r2SCAN+rVV10//rev-vdW-DF2 run on Ru(10-11) with adsorbed CO2 (remark: the same calculation in rev-vdW-DF2 missed its lab check on binding energies) finished: Gibbs adsorption energy within the harmonic approximation at 200 °C and 10 Pa = 0.03 eV, Gibbs adsorption energy within the harmonic approximation at 300 °C and 10 Pa = 0.28 eV, Gibbs adsorption energy within the harmonic approximation at 400 °C and 10 Pa = 0.53 eV
r2SCAN+rVV10//rev-vdW-DF2 run on TaCl5 adsorbed on the (110) facet of Al3Ta with Al as the terminating layer (remark: the same calculation in rev-vdW-DF2 missed its lab check on binding energies) finished: Gibbs adsorption energy within the harmonic approximation at 200 °C and 10 Pa = -1.20 eV, Gibbs adsorption energy within the harmonic approximation at 300 °C and 10 Pa = -0.93 eV, Gibbs adsorption energy within the harmonic approximation at 400 °C and 10 Pa = -0.66 eV
rev-vdW-DF2 run on SiF4 adsorbed on Si-terminated MnP-type RhSi(011) (axes b < a < c) (remark: this method missed its lab check on binding energies) finished: Gibbs adsorption energy within the harmonic approximation at 200 °C and 10 Pa = 0.84 eV, Gibbs adsorption energy within the harmonic approximation at 300 °C and 10 Pa = 1.05 eV, Gibbs adsorption energy within the harmonic approximation at 400 °C and 10 Pa = 1.25 eV
r2SCAN+rVV10//rev-vdW-DF2 run on Mo(PF3)6* on Si-terminated t-MoSi2(112) (remark: the same calculation in rev-vdW-DF2 missed its lab check on binding energies) finished: Gibbs adsorption energy within the harmonic approximation at 200 °C and 10 Pa = 0.81 eV, Gibbs adsorption energy within the harmonic approximation at 300 °C and 10 Pa = 1.10 eV, Gibbs adsorption energy within the harmonic approximation at 400 °C and 10 Pa = 1.39 eV
r2SCAN+rVV10//rev-vdW-DF2 run on Cu(111) with adsorbed AlH3 (remark: the same calculation in rev-vdW-DF2 missed its lab check on binding energies; some starts fell apart, so it may be short-lived) finished: Gibbs adsorption energy within the harmonic approximation at 200 °C and 10 Pa = -1.06 eV, Gibbs adsorption energy within the harmonic approximation at 300 °C and 10 Pa = -0.83 eV, Gibbs adsorption energy within the harmonic approximation at 400 °C and 10 Pa = -0.59 eV
r2SCAN+rVV10//rev-vdW-DF2 run on Ir(111) with adsorbed CH3OH (remark: the same calculation in rev-vdW-DF2 missed its lab check on binding energies) finished: Gibbs adsorption energy within the harmonic approximation at 200 °C and 10 Pa = 0.32 eV, Gibbs adsorption energy within the harmonic approximation at 300 °C and 10 Pa = 0.55 eV, Gibbs adsorption energy within the harmonic approximation at 400 °C and 10 Pa = 0.79 eV
rev-vdW-DF2 run on CH3OH(ads) on the mixed Ni–Si termination of NiSi(010) (unit cell edges b < a < c) (remark: this method missed its lab check on binding energies) finished: Gibbs adsorption energy within the harmonic approximation at 200 °C and 10 Pa = 0.32 eV, Gibbs adsorption energy within the harmonic approximation at 300 °C and 10 Pa = 0.56 eV, Gibbs adsorption energy within the harmonic approximation at 400 °C and 10 Pa = 0.80 eV
rev-vdW-DF2 run on AlH2(acac) adsorbed on Rh(111), acac: acetylacetonate (remark: this method missed its lab check on binding energies; some starts fell apart, so it may be short-lived) finished: Gibbs adsorption energy within the harmonic approximation at 200 °C and 10 Pa = -1.18 eV, Gibbs adsorption energy within the harmonic approximation at 300 °C and 10 Pa = -0.87 eV, Gibbs adsorption energy within the harmonic approximation at 400 °C and 10 Pa = -0.57 eV
rev-vdW-DF2 run on Al(acac)Cl2* on Al/Ni-terminated NiAl(110), acac: acetylacetonate (remark: this method missed its lab check on binding energies) finished: Gibbs adsorption energy within the harmonic approximation at 200 °C and 10 Pa = 0.33 eV, Gibbs adsorption energy within the harmonic approximation at 300 °C and 10 Pa = 0.61 eV, Gibbs adsorption energy within the harmonic approximation at 400 °C and 10 Pa = 0.89 eV
rev-vdW-DF2 run on C2H2 adsorbate on IrSi(011) with Si termination, indexed with axes b < a < c (remark: this method missed its lab check on binding energies) finished: Gibbs adsorption energy within the harmonic approximation at 200 °C and 10 Pa = -0.93 eV, Gibbs adsorption energy within the harmonic approximation at 300 °C and 10 Pa = -0.66 eV, Gibbs adsorption energy within the harmonic approximation at 400 °C and 10 Pa = -0.40 eV
rev-vdW-DF2 run on CH4* on Al/Co-terminated CoAl(110) (remark: this method missed its lab check on binding energies) finished: Gibbs adsorption energy within the harmonic approximation at 200 °C and 10 Pa = 0.68 eV, Gibbs adsorption energy within the harmonic approximation at 300 °C and 10 Pa = 0.84 eV, Gibbs adsorption energy within the harmonic approximation at 400 °C and 10 Pa = 0.98 eV
RPBE//rev-vdW-DF2 run on Al(MeCp) adsorbed on Al/Sc-terminated Al3Sc(111) (remark: the same calculation in rev-vdW-DF2 missed its lab check on binding energies) finished: Gibbs adsorption energy within the harmonic approximation at 200 °C and 10 Pa = 0.05 eV, Gibbs adsorption energy within the harmonic approximation at 300 °C and 10 Pa = 0.31 eV, Gibbs adsorption energy within the harmonic approximation at 400 °C and 10 Pa = 0.56 eV